orthorhombic Sc3Rh in Pnma, no. 62 / HSE06 (remark: doubtful: it includes the strain energy of another functional's geometry) / formation energy -0.67 eV atom⁻¹
orthorhombic Pd2B (001) in Pnnm, no. 58, 7.8 Å slab / BEEF-vdW / vacuum work function 5.19 eV
Ni8Cu in I4/mmm / PBEsol+DMFT / largest lasting magnetic moment of any d shell in the paramagnetic regime 0.325 μB / largest instantaneous d-shell magnetic moment 1.035 μB / quasiparticle mass enhancement 2.268
tetragonal LaYSbO2 in I4mm, no. 107 / PBEsol / formation energy -2.75 eV atom⁻¹
RuNi3Al4 in Cmmm, Cu substituting for Ru, 1 in 4 / r2SCAN+SOC / density of states N(E) averaged over approximately EF ± 0.4 eV 0.428 states/eV per atom
monoclinic Ga3AlN3P in Pm, no. 6, substitutional Zn on the Ga site (site 1 of 3), substitution level 1/12 / MS-B86bl (remark: doubtful: it includes the strain energy of another functional's geometry) / energy of substitution 0.71 eV
trigonal SrAu2AgAl2 (11-20) in P-3m1, no. 164, 8.8 Å slab / TM / vacuum work function 3.94 eV
rhombohedral CsCrTe2 in R3m, no. 160 / r2SCAN+rVV10 / largest single-site spin moment (m_max) 3.376 μB